Simulation summary

CCSD(T)//PBE0-D3(BJ) gives the gas-phase reaction Pb(NMe2)4 → Pb(NMe2)3 + NMe2 (remark: not checked against measurements; the program warned about an electronic state) a bond dissociation enthalpy at 298 K of 107.1 kJ/mol. CCSD(T)//PBE0-D3(BJ) gives the gas-phase reaction Mn(OAc)2 → Mn(OAc) + OAc (remark: not checked against measurements; the program warned about an electronic state) a bond dissociation enthalpy at 298 K of 479.8 kJ/mol. CCSD(T)//PBE0-D3(BJ) predicts that the gas-phase reaction Cu(dmae) → Cu + dmae (dmae: 2-dimethylaminoethoxo) (remark: not checked against measurements; the program warned about an electronic state) has a bond dissociation enthalpy at 298 K of 341.6 kJ/mol.